{"compound": "adsorbate-free Co(0001)", "system": "C atom (bonded to H, 2 C and Pt) of intact adsorbed Pt(MeCp)Me3, at a coverage of 1.19/nm²", "method": "r²SCAN on r²SCAN+rVV10 geometries", "remark": "at best metastable, as a reacted form is lower", "Bader charge of C (ground state) [e]": -0.10, "Bader charge of C (with the core hole, counting its charge) [e]": -1.24, "adsorbate's gain of Bader electrons with the core hole (which overstates the charge transfer)": 0.63}
{"compound": "bare m-HfO2(-111) surface", "system": "C atom (in C6H18N3Sn; bonded to 3 H and N; C-N 1.45 Å) of the adsorbed product of the step Sn(NMe2)4 → Sn(NMe2)3* + NMe2*, at a coverage of 0.76/nm²", "method": "r²SCAN on r²SCAN+rVV10 geometries", "remark": "the product may have lower forms", "Bader charge of C (ground state) [e]": 0.40, "Bader charge of C (with the core hole, counting its charge) [e]": -0.76, "adsorbate's gain of Bader electrons with the core hole (which overstates the charge transfer)": 0.16}
{"compound": "NH2-terminated α-cristobalite SiO2(101) (4.9 NH2/nm²)", "system": "C atom (in C4H10AlO; bonded to 3 H and C; one of 2 alike) of the adsorbed product of the step N-H* + AlMe2(OiPr) → N-AlMe(OiPr)* + CH4, at a coverage of 0.61/nm²", "method": "r²SCAN on r²SCAN+rVV10 geometries", "remark": "one of several forms of this termination; the surface is metastable, as it has a lower form; the product may have lower forms", "Bader charge of C (ground state) [e]": 0.02, "Bader charge of C (with the core hole, counting its charge) [e]": -1.06, "adsorbate's gain of Bader electrons with the core hole (which overstates the charge transfer)": 0.06, "range of the initial-state C 1s shifts over the like atoms (highest less lowest) [eV]": 0.07}